Calculated properties

Crystal & Symmetry & System & Theory & Result \\
\hline
Zn$_{5}$Ga$_{16}$O$_{2}$N$_{18}$ & Cm & - & r²SCAN & bulk modulus 104 GPa \\
MgZn4Te5 & I-4 & (120) surface & r²SCAN & surface energy 0.33 J/m2 \\
LiNbO3-type ZnSnO$_{3}$ & R3c & - & HSE06 & net magnetic moment 0.00 μB/atom \\
HgZnSb2 & P21/c & - & r²SCAN & density 7.81 g/cm³; cohesive energy 1.76 eV/atom; states at Fermi level 0.005 per eV per atom \\
Ag2ZnSnS4 & I-42m & - & r²SCAN & net magnetic moment 0.00 μB/atom \\
Li2Ta2TeO9 & R3c & - & r²SCAN & Debye mean of the sound speeds 4.36 km/s; highest sound speed in any direction 7.18 km/s; lowest sound speed in any direction 3.53 km/s; acoustic impedance of a polycrystal 49.1 MRayl; least lattice thermal conductivity at 300 K by Cahill's model 1.37 W/(m K) \\
BaBe$_{2}$As$_{2}$ (103) & I4/mmm & - & r2SCAN+rVV10 & surface energy 0.63 J/m2 \\
Sr$_{2}$TiTaO$_{6}$ & I4/m & - & r²SCAN & contrast of the reflectance between polarisations at 555 nm 0 points \\